Simulation summary

Formula  Symmetry  Case  Functional  Remark  Defect formation enthalpy ΔH$_f$ [eV]
CuBiSeTe  -  neutral selenium on the tellurium site in a sheet, 32-atom supercell, elemental reference states  GGA-PBEsol  -  -0.27
orthorhombic BaZnGa  Pnma, no. 62  neutral native zinc interstitial, 24-atom supercell, elemental reference states  GAM  doubtful: it includes the strain energy of another functional's geometry  2.43
orthorhombic Cs$_2$GeAs$_2$  Ibam, no. 72  neutral germanium vacancy, 30-atom supercell, elemental reference states  PET-OMat-S (machine-learned potential)  -  3.14
trigonal Pb$_2$Bi$_2$S$_3$Po$_2$  P-3m1, no. 164  neutral native polonium interstitial, 36-atom supercell, elemental reference states  HSE06  doubtful: it includes the strain energy of another functional's geometry  1.78
tetragonal La$_5$GeSe$_4$  I4/m, no. 87  neutral native selenium interstitial, 30-atom supercell, elemental reference states  PET-MAD-S 1.6 (machine-learned potential)  -  0.39
trigonal BaGaGeH  P3m1, no. 156  neutral native germanium interstitial, 36-atom supercell, elemental reference states  HSE06  doubtful: it includes the strain energy of another functional's geometry  4.09
Zr8C4O3  C2/m  neutral C vacancy (site 1 of 3), 30-atom cell, from the pure elements  HSE06  doubtful: it includes the strain energy of another functional's geometry  3.43
tetragonal Ba$_2$AgZn$_4$Al$_3$  P-4m2, no. 115  neutral native silver interstitial, 40-atom supercell, elemental reference states  HSE06  doubtful: it includes the strain energy of another functional's geometry  1.05
orthorhombic ordered InP$_{0.25}$As$_{0.75}$  Pmn2$_1$, no. 31  neutral arsenic vacancy (site 2 of 3), 32-atom supercell, elemental reference states  HSE06  doubtful: it includes the strain energy of another functional's geometry  3.01
orthorhombic Mo$_4$Pt$_3$Ag  Cmm2, no. 35  neutral silver vacancy, 32-atom supercell, elemental reference states  MACE-MPA-0 (machine-learned potential)  -  0.89
trigonal Nb$_3$V$_2$CN$_4$  P3m1, no. 156  neutral niobium on the vanadium site (next to 3 C and 3 N), 40-atom supercell, elemental reference states  GGA-PBEsol  -  -0.03
SrGa6  P4/mmm  neutral Ga vacancy (5-fold site), 28-atom cell, Ga-rich  r²SCAN  doubtful: it includes the strain energy of another functional's geometry  1.00
trigonal KNaTiF$_6$  P312, no. 149  neutral copper in an interstitial position, 27-atom supercell, elemental reference states  GGA-PBEsol  -  3.17
C14 Laves phase ScTc$_2$  -  neutral technetium vacancy (6-fold site), Sc-rich environment, 36 atoms per supercell  PET-OMAD-S (machine-learned potential)  -  2.50
tetragonal ordered ZnSi$_{0.5}$Ge$_{0.5}$P$_2$  I-4, no. 82  neutral phosphorus on the zinc site (site 1 of 2), 40-atom supercell, elemental reference states  SevenNet-l3i5 (machine-learned potential)  -  2.15
tetragonal Pt$_5$SnP  P4/mmm, no. 123  neutral platinum vacancy (12-fold site), 28-atom supercell, elemental reference states  r²SCAN  -  0.06
orthorhombic ordered Ge$_{0.25}$Si$_{0.75}$  Pmm2, no. 25  neutral germanium on the silicon site (next to 1 Ge and 3 Si), Ge-rich environment, 32 atoms per supercell  PET-OMat-S (machine-learned potential)  -  0.04
monoclinic LaPd$_6$Cu$_6$  C2/m, no. 12  neutral palladium vacancy (site 3 of 3), 26-atom supercell, elemental reference states  PET-MAD-S 1.6 (machine-learned potential)  -  1.70
rhombohedral Zr$_2$Nb$_2$C$_3$  R3m, no. 160  neutral carbon vacancy (site 3 of 3), 28-atom supercell, elemental reference states  GGA-PBEsol  -  1.74
triclinic Au$_4$In$_4$Sn$_3$Sb  P1, no. 1  neutral antimony on the indium site (next to 4 Au, 3 In and 3 Sn), 36-atom supercell, elemental reference states  r²SCAN  -  0.74
rhombohedral LaY$_4$  R-3m, no. 166  neutral native lanthanum interstitial, Y-rich environment, 35 atoms per supercell  r²SCAN  -  1.34
tetragonal In$_3$PAsSb  P-4m2, no. 115  neutral indium on the arsenic site, 24-atom supercell, elemental reference states  r²SCAN  doubtful  2.02
tetragonal RhCo$_5$Pt$_2$  I4/mmm, no. 139  neutral rhodium on the cobalt site (next to 6 Co, 4 Pt and 2 Rh), 32-atom supercell, elemental reference states  MACE-MPA-0 (machine-learned potential)  -  0.17
trigonal Sc$_6$IrSb$_2$  P31m, no. 157  neutral antimony on the scandium site (11-fold site), 27-atom supercell, elemental reference states  rev-vdW-DF2  doubtful: it includes the strain energy of another functional's geometry  0.72